- GaLaSr2O5 [#69]: r²SCAN shifted to the HSE06 gap n_∞ 1.92, clamped-ion dielectric permittivity ε(∞) 3.67, 589 nm refractive index 1.95, long-wavelength refractive-index anisotropy 0.017, birefringence (λ = 589 nm) 0.020, V-number 41
- BaMg2RhIn [P4/mmm]: DFT-r2SCAN plasma frequency 3.16 eV, v_F,rms 4.52 ×10⁵ m/s, product of electrical resistivity ρ and carrier mean free path λ 24.9 ×10⁻¹⁶ Ω m², lowest plasma frequency ω_p 2.98 eV, max. plasma freq. 3.49 eV, figure of merit ρλ along the optimal transport axis 20.2 ×10⁻¹⁶ Ω m²
- AlPd2Sr3 [#14]: DFT-r2SCAN Sr 4d projected DOS at the Fermi level (states/eV per Sr atom) 0.52, Pd 4d projected DOS at the Fermi level (states/eV per Pd atom) 0.15, Al 3p projected DOS at the Fermi level (states/eV per Al atom) 0.91
- NpCoBaO5 [#15]: DFT-HSE06 maximum absolute site-projected moment within Co spheres 2.49 μB, maximum absolute site-projected moment within Np spheres 1.09 μB
- IrTb2Ba3O9 [#164]: DFT-r2SCAN formation energy -2.80 eV atom⁻¹
- Ga2AuMg2 [#12]: DFT-r2SCAN formation energy -0.32 eV atom⁻¹
- C12H22O4Pb (lead(II) hexanoate) [#2]: r²SCAN+rVV10 shifted to the HSE06 gap n_∞ 1.65, clamped-ion dielectric permittivity ε(∞) 2.73, 589 nm refractive index 1.67, long-wavelength refractive-index anisotropy 0.032, birefringence (λ = 589 nm) 0.034, V-number 48
- In2DyNaCl6 [#146]: DFT-HSE06 (remark: 4f levels left out) calculated smallest direct band-gap energy E_g,dir 4.45 eV
- C32H32N2O2 [P-1]: r²SCAN+rVV10 distance to the convex hull 183 meV per atom, cohesive energy (E_coh) 5.01 eV atom⁻¹, density ρ 1.30 g/cm^3
- C7H4Cl5FOTi [#14]: r²SCAN+rVV10 number of electrons in occupied 3d states per Ti atom 2.2, centre of gravity of the occupied Ti 3d states with respect to the top of the valence band -2.71 eV, number of electrons in occupied 1s states per H atom 0.7, centre of gravity of the occupied H 1s states with respect to the top of the valence band -5.33 eV, number of electrons in occupied 2p states per C atom 2.6, centre of gravity of the occupied C 2p states with respect to the top of the valence band -4.61 eV
- Sn2Sr3O7 [#139]: DFT-r2SCAN number of electrons in occupied 5s states per Sn atom 0.6, centre of gravity of the occupied Sn 5s states with respect to the top of the valence band -6.62 eV, number of electrons in occupied 5p states per Sn atom 0.9, centre of gravity of the occupied Sn 5p states with respect to the top of the valence band -3.78 eV, number of electrons in occupied 2p states per O atom 5.2, centre of gravity of the occupied O 2p states with respect to the top of the valence band -1.71 eV
- SrLaCoO4 [Cmcm]: r²SCAN+U stiffness coefficient c44 82.6 GPa, stiffness coefficient c55 135 GPa, stiffness coefficient c66 81.2 GPa
- Sn2TlKBr6 [#146]: r²SCAN+rVV10 hole effective mass in the ab plane 0.85 m_0, effective mass of holes in the c direction 1.4 m_0
- In6Sr2RaO12 [#174]: DFT-HSE06 calculated smallest direct band-gap energy E_g,dir 3.47 eV, calculated E_g^SOC 3.35 eV, calculated min. direct gap (incl. SOC) 3.43 eV
- BiY3P2 [#164]: DFT-HSE06 calculated band gap E_g 0.00 eV
- La2AgZn2 [P4/mbm]: DFT-r2SCAN ε_2^inter(0.5 eV) 108, ε_2^inter(0.75 eV) 83, ε_2^inter(1 eV) 61, ε_2^inter(1.25 eV) 38, ε_2^inter(1.5 eV) 24, ε_2^inter(2 eV) 17
- Cu2FrBrCl2 [#11]: r²SCAN+rVV10 m_e* (2° from [100]) 0.34 m_0, electron effective mass along [010] 0.36 m_0, effective electron mass at 2° to the ab-plane normal 0.41 m_0
- Pt3Hg2O8 [#166]: DFT-r2SCAN hole effective mass in the ab plane 3.8 m_0, effective mass of holes in the c direction 2.2 m_0
- ZrLi8O6 [#148]: DFT-r2SCAN cell volume per atom 8.8 A^3/atom
- Li8ThO6 [R-3]: DFT-r2SCAN electron effective mass m* 0.71 m_0
- C16H12BF4FeNO2 [P-1]: r²SCAN+rVV10 mean F Bader volume 16.2 Å3
- Zr2V3Pt [P63/mmc]: DFT-r2SCAN plasma frequency 2.49 eV, v_F,rms 2.36 ×10⁵ m/s, product of electrical resistivity ρ and carrier mean free path λ 20.1 ×10⁻¹⁶ Ω m², lowest plasma frequency ω_p 2.24 eV, max. plasma freq. 2.93 eV, figure of merit ρλ along the optimal transport axis 14.7 ×10⁻¹⁶ Ω m²
- Sc6SbAs3S2 [#12]: DFT-r2SCAN mean atoms-in-molecules (AIM) charge on Sc 1.65 e, mean atoms-in-molecules (AIM) charge on Sb -1.56 e, mean atoms-in-molecules (AIM) charge on As -1.77 e, mean atoms-in-molecules (AIM) charge on S -1.52 e
- NbCu2SmSr2O8 [#140]: DFT-HSE06 (remark: 4f levels left out) calculated smallest direct band-gap energy E_g,dir 3.23 eV